Relaxed structures from a DFT study of the reaction SiH3Cl* → SiH3* + Cl* on Si-terminated C54-TiSi2(111) precovered with 10.3 CH3 per nm²

They can include metastable forms and reference structures, such as a clean host or a free molecule. Learned potentials proposed many of the starting structures, and made any amorphous part.

A slab (C14H42Si48Ti24), relaxed in rev-vdW-DF2 with the first 30 atoms held:
128
Lattice="11.8869 0 0 -3.2621 11.4608 0 0 0 27.5" pbc="T T F"
Si 0.07 2.651 6
Si 6.014 2.651 6
Si 2.945 6.471 6
Si 8.889 6.471 6
Si -0.123 10.292 6
Si 5.82 10.292 6
Si 3.042 1.896 6.934
Si 8.986 1.896 6.934
Si -0.026 5.716 6.934
Si 5.917 5.716 6.934
Si 2.849 9.536 6.934
Si 8.792 9.536 6.934
Ti 5.072 0.384 7.256
Ti 11.016 0.384 7.256
Ti 2.004 4.204 7.256
Ti 7.947 4.204 7.256
Ti -1.065 8.024 7.256
Ti 4.879 8.024 7.256
Ti -0.968 3.448 8.19
Ti 4.975 3.448 8.19
Ti 1.907 7.269 8.19
Ti 7.85 7.269 8.19
Ti -1.162 11.089 8.19
Ti 4.782 11.089 8.19
Si 1.062 1.936 8.512
Si 7.005 1.936 8.512
Si 3.937 5.757 8.512
Si 9.88 5.757 8.512
Si 0.868 9.577 8.512
Si 6.812 9.577 8.512
Si 9.884 1.222 9.447
Si 0.952 4.992 9.423
Si 3.982 1.207 9.476
Si 6.842 5.033 9.467
Si 3.834 8.801 9.458
Si -2.129 8.875 9.459
Si 2.948 3.459 9.746
Si 8.834 3.483 9.711
Si -0.161 7.256 9.684
Si 2.736 11.051 9.706
Si 5.87 7.248 9.78
Si 8.629 11.109 9.751
Si 5.883 2.613 10.496
Si -0.237 10.321 10.523
Si -0.059 2.646 10.556
Si 8.838 6.507 10.584
Si 5.674 10.276 10.711
Si 2.914 6.453 10.769
Ti -1.035 4.946 11.011
Ti 1.758 8.76 11.004
Ti 7.764 8.827 11.066
Ti 2.024 1.208 11.205
Ti 7.967 1.179 11.186
Ti 4.935 4.843 11.28
Ti 4.99 0.39 11.872
Ti 10.738 0.503 11.938
Ti 1.883 4.136 11.899
Ti 7.723 4.44 11.884
Si 0.759 6.454 11.923
Ti 4.78 7.947 11.864
Ti -1.149 8.162 11.862
Si 9.743 2.926 12.112
Si 3.577 10.163 12.215
Si -2.468 10.407 12.401
Si 8.412 6.832 12.843
Si 3.746 2.526 12.859
Si 6.195 2.577 12.922
Si -0.205 10.665 13.017
Si -0.01 2.903 13.12
H 1.854 8.449 13.147
H 7.957 0.854 13.185
C 9.036 0.563 13.337
C 0.962 7.777 13.297
H 2.292 5.588 13.469
Si 6.651 8.319 13.457
H 0.133 8.454 13.582
H 5.734 10.96 13.636
Si 5.912 5.927 13.697
H 5.418 0.151 13.92
C 2.913 10.775 13.93
H 11.05 0.208 14.108
C 9.807 7.067 14.148
H -1.519 8.023 14.078
C -3.095 11.201 14.089
H 9.286 1.179 14.219
H -1.391 6.217 14.229
H 1.181 7.233 14.224
H 2.421 9.948 14.448
H 0.87 0.497 14.454
H 2.446 4.094 14.492
C 2.383 5.183 14.505
H 3.735 11.142 14.558
C 3.551 2.237 14.785
C 6.671 2.494 14.798
H 3.665 8.437 14.77
H 8.725 10.389 14.821
H 7.702 2.847 14.937
H 8.012 5.05 14.946
H 2.497 2.025 15.027
C -0.287 3.045 15.035
C -0.255 10.399 14.959
H 4.146 1.371 15.099
H 1.472 5.465 15.057
H 9.275 7.182 15.106
H 6.605 1.471 15.187
H -0.768 4.019 15.228
C 7.062 5.518 15.249
Si 3.955 5.97 15.212
H -0.952 9.595 15.237
C 6.827 8.925 15.273
H 10.927 2.254 15.403
H 3.873 3.082 15.4
H 5.999 3.121 15.389
H 6.518 9.974 15.384
H 0.735 10.148 15.364
H -0.592 11.314 15.46
H 0.645 3.006 15.617
C 3.521 7.769 15.63
H 7.846 8.824 15.673
H 7.301 6.453 15.775
H 6.163 8.317 15.9
H 6.577 4.859 15.974
H 2.476 7.85 15.976
H 4.162 8.143 16.442
C 4.247 5.214 16.933
H 4.59 4.171 16.953
H 3.29 5.257 17.481
H 4.978 5.818 17.492
